MACE-MPA-0 (machine-learned potential) gives PbSbO2I (space group P21/m) a cell volume per atom of 24.9 Å^3/atom.
LDA gives Ga_As^0 in chalcopyrite GaAlAs2 (space group I-42d, no. 122) (40-atom supercell, referenced to the pure elements) (remark: doubtful: it includes the strain energy of another functional's geometry) a formation energy of 2.63 eV.
PET-OMat-S (machine-learned potential) gives cubic nickel indium carbide (Ni6In2C) (space group Fm-3m, no. 225) a formation energy per atom of -0.13 eV atom⁻¹.
PBEsol predicts that Na2Ta2SeS3 (space group P3m1) has a calculated band gap Eg of 0.50 eV.
OFR2 predicts that tetragonal palladium aluminum germanide (Pd7AlGe2) (space group I4/mmm, no. 139) has a DOS near EF (about ±0.4 eV) of 0.306 states/eV per atom.
HSE06 predicts that the (001) tetragonal Tl2CdGeSe4 surface (space group I-42m, no. 121) (6.7 Å thin film) has an ionisation energy of 5.80 eV.
AM05 gives the (11-20) LiNbO3-type LiReO3 surface (7.6 Å thin film) a DOS near EF (about ±0.2 eV) of 0.363 states/eV per atom.
r2SCANh predicts that monoclinic InGa5P4As2 (space group Cm, no. 8) has a calculated largest gap near EF of 1.796 eV and a calculated ε(lowest unoccupied) − ε(highest occupied) of 1.796 eV.